Calculated properties

Task: estimate the PBEsol on HSE06 bands + SOC result for rock-salt magnesium monosulfide (-1.5% uniaxial strain along [110]).
Answer: electron mobility averaged over all directions at 300 K 142.5 cm2/V·s, electron mobility along the stress direction at 300 K 136.8 cm2/V·s, average electron mobility perpendicular to the stress at 300 K 145.3 cm2/V·s, directionally averaged hole mobility at 300 K 24.78 cm2/V·s, hole mobility along the stress direction at 300 K 47.79 cm2/V·s and average hole mobility perpendicular to the stress at 300 K 13.28 cm2/V·s

Task: estimate the PBEsol result for cubic Mg₄Ag₄BiSb₃ [P-43m].
Answer: ΔEf -0.23 eV/atom